Crystal & Symmetry & Method & Remark & Directionally averaged hole effective mass (harmonic mean) [m_0] \\
\hline
kesterite SnAg$_2$CdS$_4$ & - & OFR2 & - & 0.288 \\
RbK4CuO2Te & P4/mmm & r²SCAN & doubtful & 3.353 \\